Calculations on an In atom (bonded to 7 O; 3.68 Å from the defect) at an O vacancy with one H 4.0 Å away (charge -1; as H on metal; the missing O was bonded to 2 In and 2 Zn; the metals nearest to the vacant site are Ga at 1.6 Å, In at 1.6 Å, Zn at 2.1 Å, Ga at 3.2 Å and Zn at 3.4 Å) in a-In–Ga–Zn–O with cation ratio In:Ga:Zn = 3:1:1 with HSE06 on r2SCAN geometries (remark: such values missed their lab check, which had only other elements; a learned potential made the glass; it may ionize in a larger cell; metals trap two of the electrons, and in HSE06 such forms are almost never as stable as charge +1; the sign means little, as η is near 1) yield a ¹¹⁵In NQCC (C_Q) of -196 MHz.
Calculations on an In atom (bonded to 6 O; to 5 O without the defect; 2.92 Å from the defect) at an O vacancy holding two H (charge +2; as one H on metal and a hydroxyl; the missing O was bonded to 2 In, 1 Ga and 1 Zn; nearest metals Zn at 1.8 Å, Ga at 1.9 Å, In at 2.8 Å, In at 2.8 Å and In at 3.2 Å) in a-In–Ga–Zn–O with cation ratio In:Ga:Zn = 3:2:1 with LAK on r2SCAN geometries (remark: such values missed their lab check, which had only other elements; a learned potential made the glass) yield a ¹¹⁵In NQCC (C_Q) of 179 MHz.
Calculations on an In atom (neighbours O at 2.07, 2.08, 2.08, 2.10 and 2.63 Å; nearest metal Ga at 2.97 Å; 2.81 Å from the defect) at interstitial H (charge +1; as a hydroxyl; nearest metals Ga at 2.3 Å, Ga at 2.4 Å, In at 2.8 Å, Ga at 2.9 Å and In at 3.0 Å) in a-In–Ga–Zn–O with cation ratio In:Ga:Zn = 1:2:1 with r2SCAN (remark: such values missed their lab check, which had only other elements; a learned potential made the glass; includes a lasting rearrangement of the glass) yield a ¹¹⁵In NQCC (C_Q) of -235 MHz and a ηQ of 0.33.
With r2SCAN, we obtain for an In atom (bonded to 6 O; to 5 O without the defect; 3.71 Å from the defect) at an O vacancy (charge 0; the missing O was bonded to 3 Ga; nearest metals Ga at 1.5 Å, Ga at 1.5 Å, Ga at 3.4 Å, Ga at 3.7 Å and Ga at 3.7 Å) in amorphous In-Ga mixed oxide with a molar In-to-Ga ratio of 1:5 (remark: such values missed their lab check, which had only other elements; a learned potential made the glass; includes a lasting rearrangement of the glass) a ¹¹⁵In NQCC (C_Q) of 187 MHz and a ηQ of 0.85.
Calculations on an In atom (bonded to 6 O; 3.49 Å from the defect) at an O vacancy with one H 2.0 Å away (charge -1; as H on metal; the missing O was bonded to 3 In and 1 Zn; the metals nearest to the vacant site are Zn at 1.5 Å, In at 2.0 Å, In at 2.3 Å, In at 2.8 Å and In at 3.0 Å) in amorphous In-Zn mixed oxide with a molar In-to-Zn ratio of 1:1 with LAK on r2SCAN geometries (remark: such values missed their lab check, which had only other elements; a learned potential made the glass; it may ionize in a larger cell; metals trap two of the electrons, and in HSE06 such forms are almost never as stable as charge +1) yield a ¹¹⁵In NQCC (C_Q) of 135 MHz.
Calculations on an In atom (bonded to 6 O at 2.05 to 2.52 Å) in amorphous In-Ga mixed oxide with a molar In-to-Ga ratio of 2:1 (defect-free, quenched sample 8) with r2SCAN with semicore states (remark: such values missed their lab check, which had only other elements; a learned potential made the glass) yield a ¹¹⁵In NQCC (C_Q) of 362 MHz.
With r2SCAN with semicore states, we obtain for an In atom (bonded to 5 O at 2.05 to 2.20 Å) in a-In–Ga–Zn–O with cation ratio In:Ga:Zn = 2:1:3 (defect-free, quenched sample 6) (remark: such values missed their lab check, which had only other elements; a learned potential made the glass) a ¹¹⁵In NQCC (C_Q) of 225 MHz.
Calculations on an In atom (bonded to 5 O; 3.96 Å from the defect) at an O vacancy holding one H (charge -1; as H on metal; the missing O was bonded to 2 In and 1 Ga; nearest metals Ga at 1.6 Å, In at 2.4 Å, In at 2.5 Å, Ga at 3.2 Å and Ga at 3.4 Å) in amorphous In-Ga mixed oxide with a molar In-to-Ga ratio of 1:2 with HSE06 on r2SCAN geometries (remark: such values missed their lab check, which had only other elements; a learned potential made the glass; metals trap two of the electrons, and in HSE06 such forms are almost never as stable as charge +1; includes a lasting rearrangement of the glass) yield a ¹¹⁵In NQCC (C_Q) of 228 MHz.
Calculations on an In atom (bonded to 5 O; 3.40 Å from the defect) at an O vacancy (charge 0; the missing O was bonded to 2 In and 1 Zn; nearest metals In at 1.2 Å, In at 2.1 Å, Zn at 2.2 Å, Zn at 3.1 Å and In at 3.4 Å) in amorphous In-Zn oxide (In:Zn = 5:1) with r2SCAN (remark: such values missed their lab check, which had only other elements; a learned potential made the glass) yield a ¹¹⁵In NQCC (C_Q) of 316 MHz and a ηQ of 0.52.
With HSE06 on r2SCAN geometries, we obtain for an In atom (bonded to 5 O; to 6 O without the defect; 3.85 Å from the defect) at an O vacancy (charge +2; the missing O was bonded to 2 In and 1 Zn; nearest metals In at 2.4 Å, Zn at 2.6 Å, In at 2.8 Å, In at 3.0 Å and In at 3.1 Å) in amorphous In-Zn mixed oxide with a molar In-to-Zn ratio of 2:1 (remark: such values missed their lab check, which had only other elements; a learned potential made the glass) a ¹¹⁵In NQCC (C_Q) of -242 MHz.
Calculations on an In atom (bonded to 6 O at 2.10 to 2.25 Å) in amorphous In-Ga mixed oxide with a molar In-to-Ga ratio of 1:1 (defect-free, quenched sample 7) with r2SCAN with semicore states (remark: such values missed their lab check, which had only other elements; a learned potential made the glass) yield a ¹¹⁵In NQCC (C_Q) of 66 MHz.
With LAK on r2SCAN geometries, we obtain for an In atom (bonded to 6 O; 3.73 Å from the defect) at an O vacancy with one H 3.5 Å away (charge -1; as H on metal; the missing O was bonded to 2 In and 1 Ga; the metals nearest to the vacant site are In at 1.7 Å, In at 1.8 Å, In at 2.1 Å, In at 3.0 Å and In at 3.6 Å) in a-In–Ga–Zn–O with cation ratio In:Ga:Zn = 4:1:1 (remark: such values missed their lab check, which had only other elements; a learned potential made the glass; it may ionize in a larger cell; metals trap two of the electrons, and in HSE06 such forms are almost never as stable as charge +1) a ¹¹⁵In NQCC (C_Q) of -132 MHz.
Calculations on an In atom (bonded to 6 O; 3.65 Å from the defect) at an O vacancy holding one H (charge -1; as H on metal; the missing O was bonded to 1 In and 2 Ga; nearest metals Ga at 1.7 Å, In at 1.8 Å, Ga at 2.1 Å, Ga at 3.0 Å and Ga at 3.5 Å) in a-In–Ga–Zn–O with cation ratio In:Ga:Zn = 2:3:1 with HSE06 on r2SCAN geometries (remark: such values missed their lab check, which had only other elements; a learned potential made the glass; the structure isn't a minimum in HSE06; metals trap two of the electrons, and in HSE06 such forms are almost never as stable as charge +1; includes a lasting rearrangement of the glass) yield a ¹¹⁵In NQCC (C_Q) of 214 MHz.
With r2SCAN, we obtain for an In atom (bonded to 6 O; 2.73 Å from the defect) at interstitial H (charge +1; as a hydroxyl; nearest metals In at 2.5 Å, In at 2.6 Å, In at 2.6 Å, In at 2.7 Å and In at 3.2 Å) in a-In–Ga–Zn–O with cation ratio In:Ga:Zn = 10:1:1 (remark: such values missed their lab check, which had only other elements; a learned potential made the glass) a ¹¹⁵In NQCC (C_Q) of -104 MHz and a ηQ of 0.56.
Calculations on an In atom (bonded to 5 O; to 4 O without the defect; 2.71 Å from the defect) at an O vacancy holding two H (charge +2; as one H on metal and a hydroxyl; the missing O was bonded to 2 In and 2 Ga; nearest metals Ga at 1.8 Å, In at 2.4 Å, Ga at 2.4 Å, In at 2.4 Å and Ga at 3.4 Å) in amorphous In-Ga mixed oxide with a molar In-to-Ga ratio of 3:1 with LAK on r2SCAN geometries (remark: such values missed their lab check, which had only other elements; a learned potential made the glass) yield a ¹¹⁵In NQCC (C_Q) of -378 MHz.
Calculations on an In atom (bonded to 6 O; 3.47 Å from the defect) at an O vacancy holding one H (charge -1; as H on metal; the missing O was bonded to 1 In and 3 Zn; nearest metals Zn at 1.7 Å, Zn at 1.9 Å, In at 2.1 Å, Zn at 2.6 Å and Zn at 2.9 Å) in amorphous In-Zn mixed oxide with a molar In-to-Zn ratio of 1:5 with r2SCAN (remark: such values missed their lab check, which had only other elements; a learned potential made the glass; it may ionize in a larger cell; metals trap two of the electrons, and in HSE06 such forms are almost never as stable as charge +1) yield a ¹¹⁵In NQCC (C_Q) of 210 MHz and a ηQ of 0.69.
With LAK on r2SCAN geometries, we obtain for an In atom (bonded to 5 O; 3.48 Å from the defect) at an O vacancy holding one H (charge -1; as H on metal; the missing O was bonded to 1 In and 3 Zn; nearest metals Zn at 1.5 Å, Zn at 1.9 Å, In at 2.2 Å, Zn at 2.7 Å and Zn at 2.9 Å) in amorphous In-Zn mixed oxide with a molar In-to-Zn ratio of 1:3 (remark: such values missed their lab check, which had only other elements; a learned potential made the glass; it may ionize in a larger cell; metals trap two of the electrons, and in HSE06 such forms are almost never as stable as charge +1) a ¹¹⁵In NQCC (C_Q) of 150 MHz.
With LAK on r2SCAN geometries, we obtain for an In atom (bonded to 5 O; 3.81 Å from the defect) at an O vacancy with one H 2.6 Å away (charge -1; as H on metal; the missing O was bonded to 1 In, 1 Ga and 1 Zn; the metals nearest to the vacant site are In at 1.5 Å, Ga at 1.6 Å, Ga at 2.6 Å, Ga at 3.5 Å and Ga at 3.6 Å) in a-InGaZnO4 (remark: such values missed their lab check, which had only other elements; a learned potential made the glass; the structure isn't a minimum in HSE06; metals trap two of the electrons, and in HSE06 such forms are almost never as stable as charge +1) a ¹¹⁵In NQCC (C_Q) of 268 MHz.
With r2SCAN, we obtain for an In atom (neighbours O at 2.03, 2.12, 2.27, 2.34 and 2.53 Å; H at 1.80 Å; nearest metal Ga at 3.08 Å; 1.8 Å from the defect) at an O vacancy with one H 3.5 Å away (charge -1; as H on metal; the missing O was bonded to 2 In and 1 Zn; the metals nearest to the vacant site are In at 1.6 Å, Zn at 1.7 Å, Zn at 1.8 Å, In at 3.6 Å and Zn at 4.0 Å) in a-In–Ga–Zn–O with cation ratio In:Ga:Zn = 2:1:2 (remark: such values missed their lab check, which had only other elements; a learned potential made the glass; metals trap two of the electrons, and in HSE06 such forms are almost never as stable as charge +1) a ¹¹⁵In NQCC (C_Q) of -368 MHz and a ηQ of 0.29.
With r2SCAN, we obtain for an In atom (bonded to 6 O; 3.85 Å from the defect) at an O vacancy (charge 0; the missing O was bonded to 2 Ga and 2 Zn; nearest metals Zn at 1.5 Å, Ga at 1.5 Å, Zn at 2.3 Å, Ga at 2.3 Å and Ga at 3.5 Å) in a-In–Ga–Zn–O with cation ratio In:Ga:Zn = 1:3:2 (remark: such values missed their lab check, which had only other elements; a learned potential made the glass) a ¹¹⁵In NQCC (C_Q) of 176 MHz and a ηQ of 0.52.
With r2SCAN, we obtain for an In atom (bonded to 5 O; to 6 O without the defect; 2.66 Å from the defect) at an O vacancy (charge 0; the missing O was bonded to 4 In; nearest metals In at 1.7 Å, In at 2.0 Å, In at 2.3 Å, In at 2.7 Å and In at 3.4 Å) in a-In2O3 (remark: such values missed their lab check, which had only other elements; a learned potential made the glass) a ¹¹⁵In NQCC (C_Q) of 146 MHz and a ηQ of 0.35.
Calculations on an In atom (bonded to 6 O at 2.09 to 2.52 Å) in a-In–Ga–Zn–O with cation ratio In:Ga:Zn = 5:1:6 (defect-free, quenched sample 6) with r2SCAN with semicore states (remark: such values missed their lab check, which had only other elements; a learned potential made the glass) yield a ¹¹⁵In NQCC (C_Q) of 260 MHz.
With LAK on r2SCAN geometries, we obtain for an In atom (bonded to 4 O at 2.02 to 2.08 Å) in a-In–Ga–Zn–O with cation ratio In:Ga:Zn = 1:4:1 (defect-free, quenched sample 6) (remark: such values missed their lab check, which had only other elements; a learned potential made the glass) a ¹¹⁵In NQCC (C_Q) of -175 MHz.
Calculations on an In atom (bonded to 6 O; 2.81 Å from the defect) at interstitial H (charge -1; as H on metal; nearest metals Zn at 1.7 Å, In at 1.9 Å, In at 2.2 Å, In at 2.8 Å and In at 3.2 Å) in a-In–Ga–Zn–O with cation ratio In:Ga:Zn = 3:1:2 with LAK on r2SCAN geometries (remark: such values missed their lab check, which had only other elements; a learned potential made the glass; usually not the lowest form at this charge) yield a ¹¹⁵In NQCC (C_Q) of -141 MHz.